DFT results

1. tetragonal CsRbAgBiBr6 (P4mm, tetragonal): LDA (remark: doubtful: the cell and its end members may not have kept one structure) ΔH_mix relative to Cs2AgBiBr6 (P4/mmm) and Rb2AgBiBr6 (P4/mmm) -2.072 meV per atom